Within rev-vdW-DF2, trigonal GeH (space group P-3m1) is found to have a GH of 16.62 GPa, a polycrystalline Young's modulus (Hill) of 39.53 GPa, an elastic tensor component C11 of 95.34 GPa, an elastic tensor component C12 of 23.21 GPa and an elastic tensor component C13 of 5.64 GPa. trigonal CaAgGaSb2 (space group P3m1) was studied in SevenNet-0 (machine-learned potential), where its GH equals 8.67 GPa, its polycrystalline Young's modulus (Hill) equals 24.11 GPa, its elastic tensor component C11 equals 57.30 GPa, its elastic tensor component C12 equals 35.39 GPa, its elastic tensor component C13 equals 30.56 GPa and its elastic tensor component C33 equals 36.22 GPa. Within LDA, trigonal GeSSe (space group P3m1) is found to have a GH of 20.91 GPa, a polycrystalline Young's modulus (Hill) of 54.35 GPa, an elastic tensor component C11 of 127.7 GPa, an elastic tensor component C12 of 59.05 GPa, an elastic tensor component C13 of 23.34 GPa and an elastic tensor component C33 of 36.61 GPa. Within GFN1-xTB (tight binding), BP (space group P-6m2) is found to have a GH of 37.37 GPa, a polycrystalline Young's modulus (Hill) of 96.25 GPa, an elastic tensor component C11 of 411.7 GPa, an elastic tensor component C12 of 155.7 GPa and an elastic tensor component C13 of 2.36 GPa. In experiments on BP (F-43m), the shear modulus is 136 GPa and the Young's modulus is 324 GPa.